When Ru2TaTi3 [#123] is calculated with OFR2, the density of electronic states g(E) within roughly 0.4 eV on either side of the Fermi level is 0.649 states/eV per atom. When a neutral missing Fe atom (Va_Fe) in Fe3Ta2V [#194] (36-atom supercell, elemental reference states) is calculated with DFT (PBEsol) (remark: doubtful), the defect formation enthalpy ΔHf is 2.42 eV. We ran DFT-LDA on an isolated sheet of titanium monofluoride (TiF) [#166] (N = 4 layers) and found that its electron work function is 4.80 eV. When a neutral As-on-Al antisite in InAlAsSb [Pmn21] (32-atom cell) is calculated with CAM-B3LYP, the theoretical largest energy gap near the Fermi level is 2.329 eV and the theoretical E_LUMO − E_HOMO is 2.329 eV. When Ti3W [Cmcm] is calculated with DFT (PBEsol), the ΔHf is 0.04 eV per atom. When the (110) face of AgAl3Cu [#107] (4.0 Å thick film) is calculated with mBEEF (remark: doubtful), the density of electronic states g(E) within roughly 0.2 eV on either side of the Fermi level is 0.436 states/eV per atom. When MoS8V2W [#156] is calculated with HSE06+D3(BJ), the density of electronic states g(E) within roughly 0.4 eV on either side of the Fermi level is 0.059 states/eV per atom, the degree of spin polarisation around EF is -7.27 % and the maximum atom-resolved spin moment is 1.081 Bohr magnetons. We ran r2SCAN+D3(BJ)-ATM on PdRhYZn [#216] and found that its ΔHf is -0.70 eV per atom. We ran HSEsol on the (001) face of pyrite-type N2Si (4.4 Å thick film) and found that its conduction band minimum below the vacuum level is 2.21 eV. When B4AsP3 [P-43m] is calculated with DFT (PBEsol), the CBM effective mass is 0.37 m₀. We ran rMS-RPBEl on Ti10B5CSi4 [Pm] (remark: doubtful: it includes the strain energy of another functional's geometry) and found that its ΔHf is -0.53 eV per atom. We ran HISS on Mo2NiTi3 [#123] and found that its density of electronic states g(E) within roughly 0.4 eV on either side of the Fermi level is 0.812 states/eV per atom. When the (100) face of AsIn5Sb4 [#82] (10.2 Å thick film) is calculated with DFT (r2SCAN) (remark: doubtful: the cells may differ in a second way, such as a distortion that only some of them made, so their differences needn't come from the stated change), the ionization potential is 4.94 eV. We ran DFT (PBEsol) on Hf4Se [I-42d] and found that its ΔHf is -0.46 eV per atom. We ran HSEsol on C incorporated on the B sublattice (C_B) in neptunium dodecaboride (NpB12) [#225] (with 8.33% carbon) and found that its density of electronic states g(E) within roughly 0.4 eV on either side of the Fermi level is 0.109 states/eV per atom, its degree of spin polarisation around EF is -6.85 %, its cell spin magnetic moment is 3.889 Bohr magnetons and its maximum atom-resolved spin moment is 3.136 Bohr magnetons. We ran BEEF-vdW on Zr2IrP [P21/m] (remark: doubtful: it includes the strain energy of another functional's geometry) and found that its ΔHf is -1.05 eV per atom. When C incorporated on the N sublattice (C_N) in BaN2Zr [#122] (with 25% carbon) is calculated with vdW-DF-C09, the cell spin magnetic moment is 0.982 Bohr magnetons and the maximum atom-resolved spin moment is 0.506 Bohr magnetons. We ran DFT-LDA on CaLa5Au6 [C2/m] and found that its density of electronic states g(E) within roughly 0.4 eV on either side of the Fermi level is 0.870 states/eV per atom. We ran hybrid DFT (HSE06) on the (010) surface of Cs2TlSb [P21/m] (7.1 Å film) and found that its surface formation energy is 0.21 J/m^2. We ran hybrid DFT (HSE06) on a neutral missing Ni atom (v_Ni) (8-fold site) in CuLaNi3 [#74] (30-atom host supercell) and found that its density of electronic states g(E) within roughly 0.4 eV on either side of the Fermi level is 0.357 states/eV per atom. When Ge incorporated on the Sb sublattice (Ge_Sb) in Al6P5Sb [#5] (substitution level 1/4) is calculated with optB88-vdW (remark: doubtful: it includes the strain energy of another functional's geometry), the energy of substitution is 1.03 eV. When AuCd2GaO4 [Aem2] is calculated with SCAN+rVV10 (remark: doubtful: it includes the strain energy of another functional's geometry), the ΔHf is -1.08 eV per atom. We ran optB88-vdW on Sb substituting for Te (next to 2 Ga and 1 In) in In4Ga2Te3Se3 [Cm] (1 in 9) (remark: doubtful: it includes the strain energy of another functional's geometry) and found that its energy of substitution is 1.31 eV. When Pb incorporated on the Nb sublattice (Pb_Nb) in Mn4NbZr [#216] (substitution level 1/4) is calculated with PBEsol+DMFT, the max. long-lived d moment (PM state) is 0.943 Bohr magnetons and the maximum instantaneous local moment of a d shell is 2.227 Bohr magnetons. When the (11-20) face of CrF6MgRb [#149] (7.8 Å thick film) is calculated with SevenNet-0 (machine-learned potential), the surface formation energy is 0.58 J/m^2. When a (001)-oriented slab of La3P2Pt3 (roughly 8 angstroms thick, using the ordered phase's crystallographic axes, outermost platinum atoms replaced by silver) is calculated with hybrid DFT (HSE06), the theoretical band gap is 0.00 eV. When the (010) surface of Cd2Zn3Se2Te3 [Cm] (8.6 Å film) is calculated with N12-SX, the theoretical Eg^dir is 2.455 eV. When the (10-10) surface of Ba2Pt2Al [R-3m] (5.0 Å film) is calculated with DFT (PBEsol) (remark: doubtful: the cells may differ in a second way, such as a distortion that only some of them made, so their differences needn't come from the stated change), the electron work function is 2.68 eV. We ran r2SCAN+D3(BJ) on Se6TiZr2 [#164] and found that its theoretical largest energy gap near the Fermi level is 0.213 eV and its theoretical E_LUMO − E_HOMO is 0.213 eV. We ran HSEsol on rock-salt americium phosphide and found that its magnetization M is 3.00 μB per atom. When Sn3Se2S4 [Cm] is calculated with r2SCAN+D3(BJ), the mass density is 4.918 g/cm³, the avg. NN distance rNN is 2.602 Å, the unit-cell parameter a is 36.38 Å, the lattice parameter b is 3.719 Å, the lattice parameter c is 6.426 Å and the lattice angle β of the conventional cell is 93.67 °. When the (001) face of BiO6Pb2Ru [#14] (12.5 Å thick film) is calculated with DFT (r2SCAN) (remark: not the ground state), the maximum atom-resolved spin moment is 1.657 Bohr magnetons.